1. wolframite-type NiWO$_4$: spin-polarised G0W0@HSE06 separation between the conduction band edge and the lowest unoccupied d level in G₀W₀ starting from HSE06 0.00 eV
2. ScTiO3 (R-3): spin-polarised G0W0@HSE06 separation between the conduction band edge and the lowest unoccupied d level in G₀W₀ starting from HSE06 0.00 eV
3. CoAl$_2$O$_4$ spinel: spin-polarised G0W0@HSE06 separation between the conduction band edge and the lowest unoccupied d level in G₀W₀ starting from HSE06 0.51 eV
4. Li$_2$Mn$_3$F$_8$ (P$\bar{1}$, no. 2): spin-polarised G0W0@HSE06 separation between the conduction band edge and the lowest unoccupied d level in G₀W₀ starting from HSE06 2.53 eV
5. ZnMnTi₂O₆ (#146): spin-polarised G0W0@HSE06 separation between the conduction band edge and the lowest unoccupied d level in G₀W₀ starting from HSE06 0.00 eV
6. SrV$_2$O$_5$ (Pmmn, no. 59): spin-polarised G0W0@HSE06 separation between the conduction band edge and the lowest unoccupied d level in G₀W₀ starting from HSE06 0.00 eV
7. In$_3$VO$_6$ (R$\bar{3}$, no. 148): spin-polarised G0W0@HSE06 separation between the conduction band edge and the lowest unoccupied d level in G₀W₀ starting from HSE06 1.39 eV
8. Sc$_3$VO$_6$ (R$\bar{3}$, no. 148): spin-polarised G0W0@HSE06 separation between the conduction band edge and the lowest unoccupied d level in G₀W₀ starting from HSE06 0.00 eV
9. ZnCrF$_5$ (C2/c, no. 15), start: HSE06: spin-polarised G0W0@HSE06 separation between the conduction band edge and the lowest unoccupied d level in G₀W₀ starting from HSE06 0.00 eV
10. NiTeO4 (P21/c): spin-polarised G0W0@HSE06 separation between the conduction band edge and the lowest unoccupied d level in G₀W₀ starting from HSE06 2.78 eV
11. FeO (C2/c): spin-polarised G0W0@HSE06 separation between the conduction band edge and the lowest unoccupied d level in G₀W₀ starting from HSE06 1.17 eV
12. MgV$_5$O$_{10}$ (P1, no. 1): spin-polarised G0W0@HSE06 separation between the conduction band edge and the lowest unoccupied d level in G₀W₀ starting from HSE06 0.00 eV